Calculated properties

Crystal; Symmetry; System; Functional; Remark; Result
cubic indium phosphide; F4̄3m; arsenic on the phosphorus sublattice at the In-core 90° Shockley partial dislocation, Burgers vector 1/6⟨112⟩, line along ⟨110⟩, glide plane (111), core structure: glide set, with the double-period reconstruction, one defect per 16.7 Å of line; DFT-r2SCAN; -; "As nearest-neighbour distance at the dislocation core (q = 0) 2.66 Å; Löwdin atomic charge of As at the dislocation core (defect charge state 0) -0.26 e; distance r from the core center, most stable site, charge state 0 4.2 Å; excess Voronoi volume of its most stable site in the clean dislocation core, for charge state 0 7.4 %"
a-MoO₃ with 4.1 OH/nm² (Mo native oxide model); -; "tricarbonyl(trimethylenemethane)ruthenium adsorbed on a full inhibitor layer of 3-hexyne (bound by hexyne + H* → C6H11*; 2.7 per nm²), less one molecule per cell,, 1.46 nm² cell"; HSE06-D3(BJ)//r2SCAN+rVV10; "not checked against measurements; one patch of a glass that a learned potential made"; adsorption energy of the intact molecule, negative when bound -0.82 eV
dissociative attachment process e + ReO₂H → H + ReO₂⁻ in the gas phase; -; -; PBE0-D3(BJ)//ωB97X-D3(BJ); "not checked against measurements; a ground state's spin is unsure"; thermochemical onset at 0 K 0.85 eV
Ti at an Ta site in a-Cu₅₀Ta₅₀; -; mean over sites; PBEsol on r2SCAN geometries; "the same calculation in r2SCAN missed its lab check; a learned potential made the glass; only 2 sites gave a value; sites were chosen for an easy hop of the host's atom"; vacancy-hop activation energy relative to Ta self-diffusion (migration barrier difference minus binding energy) -0.28 eV
the gas-phase dissociation CF3OCF3⁻ (in loosely held pieces) → CF3O⁻ + CF3; -; parent molecule: bis(trifluoromethyl) ether; ωB97M-V//ωB97X-D3(BJ); not checked against measurements; reaction energy for dissociation at 0 K 0.29 eV
the gas-phase dissociative ionization e⁻ + GaMe(OH2) → GaMe + H2O⁺ + 2 e⁻; -; -; PBE0-D3(BJ)//ωB97X-D3(BJ); not checked against measurements; thermochemical onset at 0 K 12.61 eV
CH₃CHC* → CH₂CHC* + H* on the Si-terminated NiSi₂(111) surface; -; -; optB88-vdW//rev-vdW-DF2; the same calculation in rev-vdW-DF2 missed its lab check; E_TS − E_IS, with the adsorbed reactant as initial state 1.06 eV
single Bi atom on free-standing 1H-MoS₂ monolayer with a double O_S substitution at one S column; -; -; r2SCAN+rVV10; "not checked against measurements; assumes that the spin changes freely"; E_b for penetration through the sheet, from the landing site 7.34 eV
amorphous InGaZnO4; -; "O atom (bonded to 2 In and 1 Zn; 3.22 Å from the defect) at an O vacancy holding one H (charge +1; as H on metal; the missing O was bonded to 2 In, 1 Ga and 1 Zn; nearest metals Ga at 1.7 Å, In at 2.4 Å, Zn at 2.6 Å, In at 2.8 Å and Zn at 3.2 Å)"; DFT-r2SCAN; "such values missed their lab check; a learned potential made the glass"; "electric quadrupole coupling constant C_Q of the O-17 nucleus 5.82 MHz; EFG asymmetry parameter η 0.39"
ligand substitution [Ba(H₂O)₉]²⁺ + NO₃⁻ ⇄ [Ba(NO₃)(H₂O)₈]⁺ + H₂O in aqueous medium; -; ligand, in any protonation state: nitrate; LC-ωPBE-D3(BJ)/SMD//B3LYP-D4 with no outer waters; "the same calculation in ωB97M-V/SMD missed its lab check; the method's mean absolute error on like measurements is 8.8 log units"; log10 K_assoc at T = 25 °C -1.1
aqueous conversion of [Ni(C3H5NO2S)(H2O)3] (octahedral, triplet, ligand bound by 1 amine N, 1 carboxyl O and 1 thiol S) to [Ni(C3H5NO2S)(H2O)4] (octahedral, triplet, ligand bound by 1 amine N and 1 thiol S); -; "balanced by liquid water; ligand, in any protonation state: L-cysteinate"; ωB97M-V/SMD//B3LYP-D4 with no outer waters; not checked against measurements; standard free energy change ΔG° at 25 °C 17.6 kJ mol⁻¹
C interstitial within a freestanding 2H-MoS₂ monolayer; -; -; r2SCAN+rVV10; "the same atoms are lower as another defect; not checked against measurements"; binding energy of the free neutral atom to the sheet (positive if bound) 2.76 eV